Calculated properties

the La2O6PtZn (11-20) surface (space group No. 148) (11.4 Å film) was studied in DFT (r2SCAN), where its ionization potential equals 5.7 eV.